Task: estimate the PBEsol ΔSCF on r2SCAN+rVV10 geometries result for a C atom (in a molecule with no bond to the surface; bonded to 3 H and C) of intact adsorbed BuPO3H2 on amorphous SiO2 surface at a coverage of 4.1 OH per nm² (coverage = 0.69/nm2) (remark: not checked against measurements; one small patch, and a learned potential made the glass; the surface is metastable, as it has a lower form).
Answer: core-level C 1s binding-energy shift (relative to C bonded to 3 H and C in gaseous BuPO3H2) -0.91 eV

Q: What does PBEsol ΔSCF on r2SCAN+rVV10 geometries give for a C atom (in CO; bonded to O, and to 3 Ru of the surface) of reacted RuCpEt(CO)2 (split into C8H10ORu (on Ru) and CO (on Ru)) on bare Ru(0001) surface (coverage = 0.99/nm2) (remark: not checked against measurements; other products may be lower)?
A: The core-level C 1s binding-energy shift (relative to C bonded to O and Ru in gaseous RuCpEt(CO)2, after adding the adsorbate-free surface's work function) is -2.40 eV.

Task: estimate the HSE06 ΔSCF on r2SCAN+rVV10 geometries result for a C atom (in C11H24HfN3; bonded to 3 H and N; one of 6 alike) of reacted HfCp(NMe2)3 (split into C9H17HfN2 (on O) and C2H7N (with H from the slab, with no bond to the surface)) on amorphous HfO2 with 6.7 OH per nm² (coverage 0.84 per nm²) (remark: not checked against measurements; one small patch, and a learned potential made the glass; other products may be lower).
Answer: BE(C 1s) − BE(C 1s of C bound to 3 H and one N in gas-phase HfCp(NMe2)3) -1.38 eV

Task: estimate the PBEsol ΔSCF on r2SCAN+rVV10 geometries result for a C atom (in C2H6N; bonded to 3 H and N; one of 2 alike) of the adsorbed product of the step Hf(NMe2)4 → Hf(NMe2)3* + NMe2* on bare, unpassivated (100) TiN (coverage = 0.86/nm2) (remark: not checked against measurements; the program warned about the relaxation's electronic state; the product may have lower forms; the hole is probably overscreened in this small cell).
Answer: C 1s core-level shift (CLS) referenced to C with 3 H and one N as neighbors in the free Hf(NMe2)4 molecule, with the adsorbate-free substrate's work function added -2.03 eV

Task: estimate the PBEsol ΔSCF on r2SCAN geometries result for substitutional C on the O site in A-La2O3 (charge -2, on the O site with 6 La at 2.73 Å, atom: C with 6 La at 2.67 to 2.69 Å and 6 O at 3.24 to 3.25 Å, part of the defect) (remark: such values missed their lab check).
Answer: C 1s core-level binding energy shift relative to substitutional C on the La site in charge state +1 -9.26 eV

Q: What does RPBE ΔSCF on r2SCAN+rVV10 geometries give for a C atom (in C8H10O2Ru; bonded to 2 H, C and Ru; one of 2 alike) of reacted tricarbonyl(2,3-dimethylbutadiene)ruthenium (split into C8H10O2Ru (on Mo and O) and CO (on Mo)) on Mo(110), with half a layer of O in threefold hollows (2×1) (coverage 0.89 per nm²) (remark: not checked against measurements; other products may be lower)?
A: The core-level C 1s binding-energy shift (relative to C bonded to 2 H, C and Ru in gaseous Ru(dmbd)(CO)3, after adding the adsorbate-free surface's work function) is -0.97 eV.

Task: estimate the RPBE ΔSCF on r2SCAN+rVV10 geometries result for a C atom (in C5CrO5; bonded to O and Cr; one of 4 alike) of reacted Cr(CO)6 (split into C5CrO5 (on Al and Ni) and CO (on Ni)) on bare, unpassivated (110) NiAl (coverage = 1.08/nm2) (remark: not checked against measurements; other products may be lower).
Answer: C 1s CLS with the bare substrate's work function added, vs. gaseous Cr(CO)6 (C site bonded to O and Cr) -3.05 eV

Q: What does PBEsol ΔSCF on r2SCAN+rVV10 geometries give for a C atom (bonded to 3 H and Si; one of 3 alike) of intact adsorbed SiMe3(NMe2) on pristine (0001) facet of α-phase Al2O3 (coverage = 0.73/nm2) (remark: not checked against measurements)?
A: The ΔBE(C 1s) vs. C bonded to 3 H and 1 Si in Me3SiNMe2(g) is -0.32 eV.

Q: What does PBEsol ΔSCF on r2SCAN+rVV10 geometries give for a C atom (bonded to 3 H and In) of intact adsorbed InMe3 on bare, unpassivated (110) RuAl (coverage = 1.00/nm2) (remark: not checked against measurements; at best metastable, as a reacted form is lower)?
A: The C 1s binding energy shift with respect to C bound to 3 H and one In in gaseous trimethylindium after addition of the adsorbate-free substrate's work function is -1.46 eV.

Task: estimate the HSE06 ΔSCF on r2SCAN+rVV10 geometries result for a C atom (in C6H15O3Si; bonded to H, O and C, and to Si of the surface) of reacted Si(OEt)4 (split into C6H15O3Si (on Si) and C2H5O (on Si)) on adsorbate-free Si(100) with buckled Si-Si dimers in a p(2×2) arrangement (coverage = 0.85/nm2) (remark: not checked against measurements; other products may be lower).
Answer: core-level C 1s binding-energy shift (relative to C bonded to 2 H, O and C in gaseous Si(OEt)4) -0.77 eV

Q: What does r2SCAN ΔSCF on HSE06 geometries give for a C atom (bonded to 1 F at 1.42 Å and 3 Si at 1.85 to 1.89 Å; bonded to the added F; 0.8 Å into the 4H-SiC from the interface) at a C dangling bond (backed by three Si) with added F (charge 0; 0.2 Å into the 4H-SiC from the interface) in a stack of SiO2 on 4H-SiC(11-20) (remark: atoms' shifts narrowly missed their lab check; one small model of the interface)?
A: The ΔEB(C 1s) relative to the mean EB inside the 4H-SiC without the defect is 1.83 eV.

Q: What does r2SCAN ΔSCF on r2SCAN+rVV10 geometries give for a C atom (bonded to 3 H and N; one of 2 alike) of intact adsorbed SiH3(NMe2) on amorphous InGaZnO4 surface at a coverage of 6.9 OH per nm² (coverage = 0.86/nm2) (remark: not checked against measurements; one small patch, and a learned potential made the glass; the surface is metastable, as it has a lower form; partly dissociated, with a bond stretched by over 18%)?
A: The core-level C 1s binding-energy shift (relative to C bonded to 3 H and N in gaseous SiH3(NMe2)) is -1.04 eV, the initial-state part of the C 1s shift (relative to C bonded to 3 H and N in gaseous SiH3(NMe2)) is 0.09 eV and the final-state (screening) part of the C 1s shift (relative to C bonded to 3 H and N in gaseous SiH3(NMe2)) is -1.13 eV.

Q: What does PBEsol ΔSCF on r2SCAN+rVV10 geometries give for a C atom (in CH3; bonded to 3 H, and to N of the surface) of reacted InMe3 (split into CH3In (on Ga and N), CH3 (on N) and CH3 (on Ga)) on bare GaN(10-10) (coverage 1.01 per nm²) (remark: not checked against measurements; other products may be lower)?
A: The C 1s XPS chemical shift vs. gas-phase In(CH3)3 (C bonded to 3 H and In) is 1.22 eV.

Q: What does PBEsol ΔSCF on r2SCAN+rVV10 geometries give for a C atom (bonded to 2 H and 2 C) of intact adsorbed CpH on bare Ir(111) surface (coverage = 0.98/nm2) (remark: not checked against measurements)?
A: The core-level C 1s binding-energy shift (relative to C bonded to 2 H and 2 C in gaseous CpH, after adding the adsorbate-free surface's work function) is -1.32 eV.

Q: What does HSE06 ΔSCF on r2SCAN+rVV10 geometries give for a C atom (in C2H11AlHfN3; bonded to 3 H and Al; C-Al 1.97 Å) of the adsorbed product of the step Hf-N-H* + AlMe3 → Hf-N-AlMe2* + CH4 (earlier: HfCl4 binds at N-H and loses Cl as HCl, then NH3 replaces the grafted group's Cl with NH2, releasing HCl (three times)) on β-Si3N4(0001) surface with 6.0 NH2 and 6.0 NH groups per nm² (coverage = 0.67/nm2) (remark: not checked against measurements; the product may have lower forms)?
A: The C 1s core-level shift (CLS) referenced to C coordinated by 3 H and Al in the free AlMe3 molecule is -2.64 eV.